| Crystal | Space group | Theory | Remark | Result |
|---|---|---|---|---|
| Mn2TcO6 | P-31m, #162 | r2SCAN | - | largest atomic magnetic moment 2.38 μB; J_s 0.00 T; energy advantage of parallel spin alignment over the best alternative arrangement -87.9 meV per magnetic atom |
| CuPt2ScO6 | P-1, #2 | r2SCAN | the magnetic order is undecided | largest atomic magnetic moment 0.65 μB; J_s 0.00 T |
| BiRuTaO7 | P2_1, #4 | r²SCAN+rVV10 | - | largest atomic magnetic moment 1.35 μB; J_s 0.00 T; energy advantage of parallel spin alignment over the best alternative arrangement -31 meV per magnetic atom |
| Hf2VN4 | R3m | r2SCAN | the magnetic order is undecided | largest atomic magnetic moment 0.86 μB; J_s 0.14 T; abs(P(E_F)) 84 %; energy advantage of parallel spin alignment over the best alternative arrangement 2 meV per magnetic atom |